Computed values

crystal	space group	theory	remark	energy of mixing ΔE_mix (reference states: Ta₂WPtSi₄ and Ta₂WPtGe₄, both in space group Pm) [meV per atom]
Ta₂WPtSi₂Ge₂	Pm	PET-OMat-S (machine-learned potential)	doubtful: the cell and its end members may not have kept one structure	18.62